Computed values

When the band of the antisymmetric Hf-Cl stretch of Cl bonded to Hf (one mode per cell) at the reacting site after the step Sn-O-H* + HfCl4 → Sn-O-HfCl3* + HCl (earlier: SnCl4 binds at O-H and loses Cl as HCl, then H2O replaces the grafted group's Cl with OH, releasing HCl (three times)) on (101)-oriented alpha-cristobalite SiO2 with 4.9 Q3 Si-OH surface sites per nm² (1.6 nm² supercell) is calculated with r2SCAN+rVV10 (remark: the product may have lower forms), the mean length of the stretching bonds is 2.387 Å and the Cartesian force constant between the bond's two atoms (along the bond) is 10.6 eV/Å².
When the band of the symmetric C-H stretch of CH3 bonded to Si (2 modes per cell) at the reacting site after the step SiMe3Cl → SiMe3* + Cl* on bare α-Al2O3(0001) slab (1.4 nm² supercell) is calculated with r2SCAN+rVV10 (remark: other bonds also changed, which the equation doesn't show; the product may have lower forms), the mean length of the stretching bonds is 1.095 Å and the Cartesian force constant between the bond's two atoms (along the bond) is 30.0 eV/Å².
We ran r2SCAN+rVV10 on the band of the Hf-Cl stretch of Cl bonded to Hf (one mode per cell) at the reacting site after the step O-H* + O-HfCl3* → (O)2HfCl2* + HCl (earlier: HfCl4 binds at O-H and loses Cl as HCl) on amorphous HfO2 with 6.7 OH per nm² (1.2 nm² cell) (remark: one small patch, and a learned potential made the glass; the product may have lower forms) and found that its mean length of the stretching bonds is 2.421 Å and its Cartesian force constant between the bond's two atoms (along the bond) is 9.0 eV/Å².
We ran r2SCAN+rVV10 on the band of the antisymmetric N-H stretch of NH2 bonded to Si (2 modes per cell) at the reacting site after the step N-H* + HfCl4 → N-HfCl3* + HCl on β-Si3N4(10-10) with 4.5 NH2 and 4.5 NH per nm² (1.3 nm² cell) (remark: the product may have lower forms) and found that its mean length of the stretching bonds is 1.010 Å and its Cartesian force constant between the bond's two atoms (along the bond) is 42.2 eV/Å².
When the band of the Al-O stretch of OH bonded to Al and Hf (one mode per cell) at the reacting site after the step O-H* + Hf(NMe2)4 → O-Hf(NMe2)3* + HNMe2 on AlN(10-10), with one OH on each top Al and one H on each top N (0.9 nm² cell) is calculated with GGA-PBEsol (remark: the product may have lower forms), the mean length of the stretching bonds is 1.768 Å.
We ran rev-vdW-DF2 on the band of the Sn-H stretch of SnH3 bonded to Ge (one mode per cell) at the reacting site after the step SnH4(g) → SnH3* + H* (at neighbouring atoms of two dimers in one row (bare Ge and bare Ge)) on clean Si(001)-(2×1) surface (2.4 nm² supercell) (remark: the product may have lower forms) and found that its mean length of the stretching bonds is 1.723 Å.
When the band of the antisymmetric C-H stretch of CH3 bonded to N (the lower in wavenumber of 2 such; 9 modes per cell) at the reacting site after the step Ge-H* + Hf(NMe2)4 → Ge-Hf(NMe2)3* + HNMe2 on Ge(111), with one H on each top Ge atom (1.2 nm² cell) is calculated with GGA-PBEsol (remark: the product may have lower forms), the mean length of the stretching bonds is 1.111 Å.
We ran r2SCAN+rVV10 on the band of the O-H stretch of OH bonded to Ga and In (one mode per cell) at the reacting site before the step O-H* + O-AlMe2* → (O)2AlMe* + CH4 (earlier: AlMe3 monomer binds at O-H and loses Me as CH4) on amorphous InGaZnO4 with a surface OH density of 6.9 nm⁻² (1.2 nm² supercell) (remark: one small patch, and a learned potential made the glass) and found that its mean length of the stretching bonds is 0.962 Å.